Q: What does LAK give for a (110)-oriented surface of zinc-blende BP (space group F-43m) (t_film = 6.4 Å) (remark: doubtful: it includes the strain energy of another functional's geometry)?
A: The surface formation energy is 2.1 J m⁻².

Q: What does PBEsol give for V substituting for P in cristobalite-type BPO4 (space group I-4) (1 in 5)?
A: The ΔE_sub is 0.2 eV.

Task: estimate the PBE+D3(BJ) result for a 2D sheet of As (space group Cmce) (3-layer stack).
Answer: near-Fermi-level density of states (DOS, window half-width ≈ 0.2 eV) 0.074 states/eV per atom

Q: What does LDA give for a neutral selenium-on-sulfur antisite (Se_{S}) in ordered GaSe0.75S0.25 (space group P3m1) (supercell of 32 atoms)?
A: The calculated max. energy gap near EF is 0.680 eV and the calculated HOMO-LUMO gap is 0.680 eV.

Task: estimate the LDA result for a neutral chromium-on-gold antisite (Cr_{Au}) in CrAuO2 (space group C2/m) (supercell of 32 atoms) (remark: doubtful).
Answer: highest spin moment of any atom 2.891 Bohr magnetons

Q: What does PBEsol give for a carbon dopant on a nitrogen site (C_{N}) in rock-salt ZrN (12.5% C doping)?
A: The near-Fermi-level density of states (DOS, window half-width ≈ 0.4 eV) is 0.309 states/eV per atom.

Q: What does PBE+D3(BJ) give for a 2D sheet of α-V2O5 (2-layer stack)?
A: The energy of cleavage is 0.4 J m⁻².

Q: What does PBE give for a (010)-oriented surface of IrTiO4 (space group Cmmm) (t_film = 6.5 Å)?
A: The WF is 6.1 eV.

Q: What does HSE06@PBE give for a sheet of AuBr (space group P42/ncm) (2 layers)?
A: The calculated bandgap energy is 2.6 eV.

Q: What does r2SCAN give for a neutral Pt vacancy in PtAu (space group R-3m) (32-atom cell, Au-rich)?
A: The defect formation enthalpy ΔHf is 1.3 eV.

Q: What does vdW-DF give for a silicon dopant on a carbon site (Si_{C}) (site 1 of 2) in MoHfC (space group P31m) (substitution level 1/9)?
A: The near-Fermi-level density of states (DOS, window half-width ≈ 0.4 eV) is 0.578 states/eV per atom.

Q: What does rev-vdW-DF2 give for a (010)-oriented surface of SnGeSb2Se2Te3 (space group Cm) (t_film = 8.9 Å)?
A: The calculated bandgap energy is 0.0 eV.